DFT results

r2SCAN predicts that Ti2CrIr (space group P4/mmm) has a Fermi-level density of states g(E_F) in the presence of SOC of 0.47 per eV per atom and an E_coh (SOC) of 5.34 eV/atom. r2SCAN gives Hf3V3N (space group Fd-3m) a Fermi-level density of states g(E_F) in the presence of SOC of 0.89 per eV per atom and an E_coh (SOC) of 5.85 eV/atom. r2SCAN gives MnTa2Se4 (space group C2/m) a Fermi-level density of states g(E_F) in the presence of SOC of 0.27 per eV per atom. r2SCAN predicts that Pd5AuIn2 (space group I4/mmm) has a Fermi-level density of states g(E_F) in the presence of SOC of 0.35 per eV per atom.